Calculated properties

Within r2SCAN+rVV10, the (100) surface of LiGeTaO5 (P21/c) is found to have a surface energy of 1.1 J m-2. The (11-20) surface of CuPt-ordered GaAlAs<sub>2</sub> was studied in r²SCAN, where its surface energy equals 0.8 J m-2. Within r²SCAN, the (107) surface of Mo<sub>7</sub>Re<sub>4</sub>RuAl<sub>2</sub> (#123) is found to have a surface energy of 2.9 J m-2. The (100) surface of Cs2CaCdF6 (Fm-3m) was studied in r²SCAN, where its surface energy equals 0.4 J m-2. The (210) surface of Rb<sub>2</sub>SnTe<sub>4</sub> (#62) was studied in r2SCAN+rVV10 (remark: may be polar), where its surface energy equals 0.3 J m-2. The (0001) surface of Dy<sub>9</sub>S<sub>8</sub>F<sub>11</sub> (#194) was studied in r2SCAN+rVV10, where its surface energy equals 1.1 J m-2. The (110) surface of Cu<sub>8</sub>GeTeS<sub>5</sub> (#31) was studied in r²SCAN (remark: perhaps lowered by a distortion), where its surface energy equals 0.2 J m-2. The (001) surface of Ce<sub>2</sub>CdN<sub>2</sub>Se<sub>2</sub> (#137) was studied in r²SCAN, where its surface energy equals 0.8 J m-2.